Simulation summary

Calculations on the [001] step on the (110) surface of W (space group Im-3m) (obtained from the unreconstructed stepped (210) surface with single-layer steps and 6.7 Å terraces) with RPBE on rescaled PBEsol geometries (remark: the same calculation in r2SCAN+rVV10 missed its lab check) yield a step energy per repeat unit along the edge of 871 meV and a ledge energy per unit length of 272.2 meV/Å.
With r²SCAN+rVV10 on rescaled PBEsol geometries, we obtain for the open step along [11-2] on the (111) surface of NiSi2 (fluorite structure, unreconstructed, terrace ending in a whole Si-Ni-Si layer, one layer high, from the vicinal (132) surface with terraces 7.6 Å wide, second lowest-energy edge termination in PBEsol at midway chemical potentials, whose least coordinated atom is Si with 5 neighbours, with 1 more Si atom per period than the crystal and its terraces would have) (remark: this method missed its lab check) a formation energy per step period at the center of the chemical potential range bounded by the pure elements of 1319 meV, a step energy per unit length at chemical potentials midway between the pure-element limits of 200.3 meV/Å, an E_step per period (Ni-rich, μ_Ni = μ of pure Ni) of 1591 meV and an E_step per period (Si-rich, μ_Si = μ of pure Si) of 1048 meV.
Calculations on the [1-10] step on the (110) surface of AlNi (space group Pm-3m) (stepped (3 3 -1) surface, terraces 8.6 Å across, non-reconstructed one-layer step, edge termination of second-lowest PBEsol formation energy with chemical potentials halfway between their limits, most undercoordinated atom Ni (7 neighbors), depleted in Al by 0.5 atoms per repeat length relative to bulk and terraces) with DFT (PBEsol) (remark: the same calculation in r2SCAN+rVV10 missed its lab check) yield a formation energy per step period at the center of the chemical potential range bounded by the pure elements of 905 meV, a step energy per unit length at chemical potentials midway between the pure-element limits of 223.5 meV/Å, an E_step per period (Ni-rich, μ_Ni = μ of pure Ni) of 565 meV and an E_step per period (Al-rich, μ_Al = μ of pure Al) of 1245 meV.
With LDA on rescaled PBEsol geometries, we obtain for the [011] step on the (100) surface of Rh (space group Fm-3m) (obtained from the unreconstructed stepped (11 -1 1) surface with single-layer steps and 14.7 Å terraces) (remark: the same calculation in r2SCAN+rVV10 missed its lab check) a step energy per repeat unit along the edge of 246 meV and a ledge energy per unit length of 92.5 meV/Å.
Calculations on the [1-11] step on the (110) surface of AlRu (space group Pm-3m) (obtained from the unreconstructed stepped (6 5 -1) surface with single-layer steps and 13.4 Å terraces) with DFT (PBEsol) (remark: the same calculation in r2SCAN+rVV10 missed its lab check) yield a step energy per repeat unit along the edge of 818 meV and a ledge energy per unit length of 158.6 meV/Å.
With r²SCAN+rVV10 on rescaled PBEsol geometries, we obtain for the close-packed step with a triangular microfacet (type B) between (111) terraces of Al (space group Fm-3m) (obtained from the unreconstructed stepped (775) surface with single-layer steps and 15.6 Å terraces) (remark: this method missed its lab check) a step energy per repeat unit along the edge of 267 meV and a ledge energy per unit length of 94.9 meV/Å.
Calculations on the close-packed step with a triangular microfacet (type B) between (111) terraces of Cu (space group Fm-3m) (obtained from the unreconstructed stepped (331) surface with single-layer steps and 5.1 Å terraces) with LDA on rescaled PBEsol geometries (remark: the same calculation in r2SCAN+rVV10 missed its lab check) yield a step energy per repeat unit along the edge of 338 meV and a ledge energy per unit length of 135.6 meV/Å.
With DFT (PBEsol), we obtain for the [-111] step on the (211) surface of Mo (space group Im-3m) (obtained from the unreconstructed stepped (734) surface with single-layer steps and 15.5 Å terraces) (remark: the same calculation in r2SCAN+rVV10 missed its lab check) a step energy per repeat unit along the edge of 187 meV and a ledge energy per unit length of 69.0 meV/Å.
Calculations on the open ledge with line direction [11-2] on the (111)-oriented surface of CoSi2 (C1 (fluorite) structure, non-reconstructed stepped (375) surface, whole Si-Co-Si sandwich outermost, one-layer steps between 9.4 Å terraces, energetically most favourable edge in PBEsol halfway between the chemical potential limits, edge coordination down to 5 at Si, surplus of 1 Si per step period over crystal and terraces) with RPBE on rescaled PBEsol geometries (remark: the same calculation in r2SCAN+rVV10 missed its lab check) yield a formation energy per step period at the center of the chemical potential range bounded by the pure elements of 1204 meV, a step energy per unit length at chemical potentials midway between the pure-element limits of 182.5 meV/Å, an E_step per period (Co-rich, μ_Co = μ of pure Co) of 1522 meV and an E_step per period (Si-rich, μ_Si = μ of pure Si) of 886 meV.
Calculations on the alternating A- and B-type close-packed steps on the (0001) surface of Ti (space group P63/mmc) (average of the two alternating single-layer steps on the unreconstructed stepped (01-16) surface with 7.5 Å wide terraces) with RPBE on rescaled PBEsol geometries (remark: the same calculation in r2SCAN+rVV10 missed its lab check) yield a step energy per repeat unit along the edge of 215 meV and a ledge energy per unit length of 72.3 meV/Å.
With RPBE on rescaled PBEsol geometries, we obtain for the [001] step on the (110) surface of WSi2 (C11b structure, unreconstructed, one layer high, from the vicinal (310) surface with terraces 4.5 Å wide) (remark: the same calculation in r2SCAN+rVV10 missed its lab check) a step energy per repeat unit along the edge of 1095 meV and a ledge energy per unit length of 138.7 meV/Å.
Calculations on the step along [-12-10] (that of faces tilted towards (0001)) on the (10-11) surface of Ru (space group P63/mmc) (unreconstructed, terrace ending in a close pair of planes, one layer high, from the vicinal (30-34) surface with terraces 15.6 Å wide, lowest-energy edge termination in PBEsol, whose least coordinated atom is Ru with 7 neighbours) with LDA on rescaled PBEsol geometries (remark: the same calculation in r2SCAN+rVV10 missed its lab check; depends on the convention for the terraces' area, here their perpendicular projection) yield a step energy per repeat unit along the edge of 420 meV and a ledge energy per unit length of 156.9 meV/Å.
With LDA on rescaled PBEsol geometries, we obtain for the [010] step on the (100) surface of TiN (space group Fm-3m) (obtained from the unreconstructed stepped (201) surface with single-layer steps and 4.2 Å terraces) (remark: the same calculation in r2SCAN+rVV10 missed its lab check) a step energy per repeat unit along the edge of 1252 meV and a ledge energy per unit length of 299.5 meV/Å.
Calculations on the open step along [11-2] on the (111) surface of Al3Sc (L12 structure, unreconstructed, one layer high, from the vicinal (243) surface with terraces 8.6 Å wide, second lowest-energy edge termination in PBEsol at midway chemical potentials, whose least coordinated atom is Al with 6 neighbours, with 0.33 fewer Sc atoms per period than the crystal and its terraces would have) with r²SCAN+rVV10 on rescaled PBEsol geometries (remark: this method missed its lab check) yield a formation energy per step period at the center of the chemical potential range bounded by the pure elements of 1618 meV, a step energy per unit length at chemical potentials midway between the pure-element limits of 161.9 meV/Å, an E_step per period (Al-rich, μ_Al = μ of pure Al) of 1292 meV and an E_step per period (Sc-rich, μ_Sc = μ of pure Sc) of 1943 meV.
Calculations on the alternating A- and B-type close-packed steps on the (0001) surface of Co (space group P63/mmc) (average of the two alternating single-layer steps on the unreconstructed stepped (01-16) surface with 6.4 Å wide terraces) with DFT (PBEsol) (remark: the same calculation in r2SCAN+rVV10 missed its lab check) yield a step energy per repeat unit along the edge of 475 meV and a ledge energy per unit length of 193.6 meV/Å.
With DFT (PBEsol), we obtain for the step along [001] on the (110) surface of MoSi2 (C11b structure, unreconstructed, one layer high, from the vicinal (530) surface with terraces 9.0 Å wide) (remark: the same calculation in r2SCAN+rVV10 missed its lab check) a step energy per repeat unit along the edge of 1295 meV and a ledge energy per unit length of 165.6 meV/Å.